Simulation summary

## solid-state Ru(C5H5)(CO)2I, molecular crystal, space group P21/c, 4 formula units per primitive cell, an ordered model of a disordered crystal
rev-vdW-DF2 results
remark: this method missed its lab check on differences between like compounds; melting and decomposition are ignored; this method overstates metal-organics' vapor pressures, on average over tenfold; this functional's sublimation energies depend on the pseudopotentials
vapour pressure at 25 °C expressed as log₁₀(p/Pa): -1.3
vapour pressure at 50 °C expressed as log₁₀(p/Pa): 0.0
vapour pressure at 100 °C expressed as log₁₀(p/Pa): 2.1
vapour pressure at 150 °C expressed as log₁₀(p/Pa): 3.6
equilibrium sublimation temperature at p = 1 Torr: 375 K